Computed values

1. Mg2Sc6C (magnesium scandium carbide) [#225], neutral N interstitial (N(i)), 36-atom simulation cell: AM05 (remark: doubtful: the average over energy may be far from the value at the Fermi level itself, and can even change the other way) density of states N(E) averaged over approximately EF ± 0.4 eV 1.102 states/eV per atom
2. LuRhSn intermetallic [#157], Ag dopant on a Rh site (AgRh) (next to 6 Lu and 3 Sn), sublattice concentration 1/9: HSE06 density of states N(E) averaged over approximately EF ± 0.4 eV 0.339 states/eV per atom
3. YRh4Ga2Al intermetallic [#166]: HSE06 density of states N(E) averaged over approximately EF ± 0.4 eV 0.204 states/eV per atom
4. Mg3Rh2NiIn3 intermetallic [#189]: SOGGA density of states N(E) averaged over approximately EF ± 0.4 eV 0.465 states/eV per atom
5. Al2 As5 B4 P1 [#8], neutral As vacancy (VAs) (site 4 of 5), 36-atom cell, chemical potentials of the pure elements: PET-OMat-S (machine-learned potential) formation enthalpy 2.19 eV
6. Fe3Pt2Ni intermetallic [#12]: r²SCAN cell parameter a 13.07 Å, length of lattice vector b 2.681 Å, c 4.526 Å, D_calc 12.95 g/cm^3, mean distance to the closest neighbouring atom 2.551 Å, conventional-cell β 94.87 °
7. ZrCu3 [P63/mmc], (0001) surface, 8.4 Å film: r²SCAN+SOC density of states N(E) averaged over approximately EF ± 0.2 eV 0.752 states/eV per atom
8. Zr2FePtSb2 [I-42d], neutral Fe-on-Pt antisite, 24-atom cell: PBEsol+SOC maximum local spin moment 1.146 μB, maximum on-site orbital magnetic moment (absolute value) 0.049 μB
9. BaAu3Bi3 [P63/m], neutral Bi vacancy, 28-atom cell: LDA density of states N(E) averaged over approximately EF ± 0.4 eV 0.393 states/eV per atom
10. SrTl2O2 (strontium thallium oxide) [#166], Hg dopant on a Tl site (HgTl), sublattice concentration 1/14: vdW-DF2 calculated largest Eg near the Fermi energy 1.223 eV, calculated E_LUMO − E_HOMO 0.143 eV
11. As1 La6 P2 Te3 [#2], neutral P self-interstitial (P(i)), 36-atom cell, chemical potentials of the pure elements: SCAN+rVV10 (remark: doubtful: it includes the strain energy of another functional's geometry) formation enthalpy 1.22 eV
12. Nb3SiN [Cmcm], (110) surface, 12.5 Å film: PBEsol work function Φ 3.82 eV
13. Hf5Rh4Cu intermetallic [#123], (110) surface plane, 9.2 Å thick film: r²SCAN surface energy 1.67 J/m²
14. NiRu8 intermetallic [#139]: PBEsol volume per atom 13.1 Å^3/atom
15. CaF2 [Fm-3m], W substituting for Ca, 1 in 8: PBEsol (remark: doubtful: two programs disagree under PBEsol) maximum local spin moment 2.240 μB
16. AcCN2F [P21/m], (010) surface, 8.2 Å film: r²SCAN mean distance to the closest neighbouring atom 1.709 Å, slab thickness between the outermost nuclei 6.385 Å, smallest interatomic separation 1.225 Å
17. Mg5Au6Ga intermetallic [#12], neutral Mg vacancy (VMg) (next to 8 Au and 6 Mg), 24-atom simulation cell: r²SCAN average displacement of first-nearest-neighbor atoms away from the defect site -0.068 Å, max. displacement of host atoms 0.220 Å
18. ScNiGe (scandium nickel germanide) [#62], (010) surface plane, 8.1 Å thick film: SCAN+rVV10 (remark: doubtful: it includes the strain energy of another functional's geometry) surface energy 2.05 J/m²
19. Pb2PdCl6 (lead palladium chloride) [#14], (001) surface plane, 8.1 Å thick film: PBEsol surface energy 0.15 J/m²
20. K2TiWN4 [I-4], neutral Ti vacancy, 40-atom cell: HSE06 calculated largest Eg near the Fermi energy 1.633 eV, calculated E_LUMO − E_HOMO 1.042 eV, net spin magnetisation per cell 4 μB, maximum local spin moment 0.483 μB
21. Zr6CoIn2 intermetallic [#189]: r²SCAN cell parameter a 8.106 Å, c 3.405 Å, D_calc 7.163 g/cm^3, mean distance to the closest neighbouring atom 2.830 Å, mean nearest-neighbour (NN) distance of zirconium for a coordination number of 2 2.806 Å
22. Ti3InN (titanium indium nitride) [#166], Se dopant on a N site (SeN), sublattice concentration 1/7: PBEsol (remark: doubtful: the moment doesn't fit the electron count, so bands are partly filled on this k-mesh) net spin magnetisation per cell 0.634 μB, maximum local spin moment 0.029 μB
23. Cd2ZnSe3 (cadmium zinc selenide) [#44], Au dopant on a Cd site (AuCd), sublattice concentration 1/10: HSE06 (remark: doubtful: it includes the strain energy of another functional's geometry) substitutional energy 2.66 eV
24. palmierite-type Ba3Nb2O8, Au dopant on a Nb site (AuNb), sublattice concentration 1/4: LDA (remark: doubtful: the moment doesn't fit the electron count, so bands are partly filled on this k-mesh) net spin magnetisation per cell 1.521 μB, maximum local spin moment 0.443 μB